First-principles data

r2SCAN predicts that Si on In's site next to Sn on In's site in zinc-blende InP in F-43m (remark: at or just beyond a band edge in HSE06) has an E(2+/+) - E$_{VBM}$ of 1.10 eV. r²SCAN with HSE06 band edges gives a substitutional P dopant in 2H-Si an E(+/0) - E$_{VBM}$ of 0.94 eV and an E$_{CBM}$ - E(+/0) of 0.03 eV. Measurements on Si (Fd-3m) find a defect level above the valence band of 1.056 eV (for P, donor). Measurements on Si (phase not stated) find a defect level below the conduction band of 0.045 eV (for P, 20 K, donor, photo-ionization continuum onset, approximate, infrared absorption).